Computed values

## In2 Rh3 Ti1 [#123]
DFT-HSE06 results
electronic density of states near the Fermi level (within about 0.2 eV): 0.300 states/eV per atom

## Ir1 Pt1 Sn4 [#123]
DFT-PBEsol results
electronic density of states near the Fermi level (within about 0.2 eV): 0.267 states/eV per atom
direction-averaged Drude plasma frequency: 5.094 eV
unscreened plasma energy in the basal plane: 5.221 eV
direction-averaged resistivity scaling figure of merit (ρ$_{0λ}$): 18.85 10⁻¹⁶ Ω m²
ab-plane ρ × λ: 18.14 10⁻¹⁶ Ω m²
ρλ figure of merit for c-axis transport: 20.44 10⁻¹⁶ Ω m²

## Ba2 Cu1 Ge2 Zn1 [#187], on the lattice of Ba2CuZnSn2
optB88-vdW results
electronic density of states near the Fermi level (within about 0.2 eV): 0.796 states/eV per atom

## In2 Mg6 Ru1 [#189]
DFT-HSE06 results
electronic density of states near the Fermi level (within about 0.2 eV): 0.361 states/eV per atom

## Au1 Cu2 Ir1 [#160], on the lattice of NiAuCu2
DFT-r2SCAN results
electronic density of states near the Fermi level (within about 0.2 eV): 0.579 states/eV per atom
average band velocity magnitude at E$_F$: 4.586 10⁵ m/s

## Al3 Nb1 Ru4 [#47]
DFT-PBEsol results
electronic density of states near the Fermi level (within about 0.2 eV): 0.581 states/eV per atom
Hill shear modulus: 111.2 GPa
modulus of elasticity (Hill average): 287.2 GPa
isotropic Poisson ratio (VRH): 0.291
speed of sound (longitudinal, polycrystalline): 6.588 km/s
polycrystalline shear wave velocity: 3.577 km/s

## Se [#12], at 4 GPa
HSE06+D3(BJ) results
electronic density of states near the Fermi level (within about 0.2 eV): 0.101 states/eV per atom

## HfZnNiAl [F-43m]
TPSS results
electronic density of states near the Fermi level (within about 0.2 eV): 0.366 states/eV per atom
average band velocity magnitude at E$_F$: 6.138 10⁵ m/s

## Al1 Au2 In1 Pd2 Ti2 [#115]
optB88-vdW results
electronic density of states near the Fermi level (within about 0.2 eV): 0.604 states/eV per atom

## NbAuLi [Cmme], at 12 GPa
r2SCAN+rVV10+SOC results
electronic density of states near the Fermi level (within about 0.2 eV): 0.510 states/eV per atom

## H6 Pd1 Pt1 [#148], +1.6% biaxial strain in the (10-10) plane, other dimensions held
DFT-r2SCAN results
electronic density of states near the Fermi level (within about 0.2 eV): 0.124 states/eV per atom
strain energy per atom: 1.196 meV/atom
mean in-plane stress σ$_∥$ (positive = tensile): 1.410 GPa

## Nb1 Ru7 [#42]
DFT-PBEsol results
electronic density of states near the Fermi level (within about 0.2 eV): 0.864 states/eV per atom
Hill shear modulus: 181.3 GPa
modulus of elasticity (Hill average): 457.5 GPa
isotropic Poisson ratio (VRH): 0.262
speed of sound (longitudinal, polycrystalline): 6.827 km/s
polycrystalline shear wave velocity: 3.877 km/s